Computed values

- a shorted capacitor of wurtzite Al0.75Y0.25N (0001) between W(110) electrodes, 8 cation planes thick, ordered alloy with zigzag chains of the rarer cation, bcc W strained to fit the film, single domain, at the interface that the polarization points toward: r²SCAN+rVV10 (remark: not checked against measurements; the electrode is strained by up to 5.4%; an interface reacted; the film reconstructed here) areal number density of film Y to electrode W contacts 13.4 per nm², closest Y(film)···W(electrode) contact 2.90 Å, average Y–W contact length (Y in the film, W in the electrode) 3.50 Å